At the PBEsol ΔSCF on r2SCAN+rVV10 geometries level, a surface Hf atom (bonded to 4 O, and to O of the adsorbate; 0.8 Å below the adsorbate-free surface's top heavy atom) beside intact adsorbed acetic acid on pristine monoclinic HfO2(001) (surface coverage 0.95 nm⁻²) (remark: its lab check passed, but had no case like this; the surface is metastable, as it has a lower form; at best metastable, as a reacted form is lower; a bond of the surface opens; less sure for a transition metal in a compound) shows a XPS chemical shift of Hf 4f7/2 from the substrate component of -0.14 eV.